DFT results

Within r2SCAN meta-GGA, LiGaH4 (lithium gallium hydride) in I-4, #82 is found to have a volume of 14.1 Å³/atom.